Simulation summary

Q: What does PET-OMat-S (machine-learned potential) give for Pt2GaBi (Pmmn)?
A: The mean atomic volume is 20.4 Å³ per atom.

Task: estimate the PET-OMAD-S (machine-learned potential) result for L12 LuAl3 (-1% biaxial strain parallel to (001)).
Answer: minimum optical phonon frequency ω_min at the Γ point (imaginary modes negative) 156.8 cm⁻¹

Task: estimate the PBE0@PBE result for ordered LiTa0.5Nb0.5O3 (C2) (+1% axial strain in the [010] direction).
Answer: calculated band gap Eg 6.46 eV

Task: estimate the HSE06@PBE result for a nanosheet of SnSSe (-1% in-plane biaxial strain).
Answer: calculated minimum direct energy gap 2.162 eV

Q: What does WC give for ZrTiN2 (P4/mmm) (+1% uniaxial strain along [001])?
A: The calculated band gap Eg is 0.00 eV.

Task: estimate the LDA result for Al2Cu (P-3m1) (+3% biaxial strain in the (11-20) plane).
Answer: DOS within ~0.2 eV of EF 0.255 states/eV per atom and avg. Fermi velocity vF 10.41 10⁵ m/s

Q: What does MACE-MPA-0 (machine-learned potential) give for AgO2 (Cmcm) (remark: doubtful: it includes the strain energy of another functional's geometry)?
A: The heat of formation is 0.24 eV/atom.

Q: What does PBE0 give for zinc-blende Si0.5Sn0.5 (+2% axial strain in the [111] direction) (remark: doubtful: the step to a band edge, which was taken from another method's bands, may not hold here)?
A: The calculated minimum direct energy gap is 1.673 eV.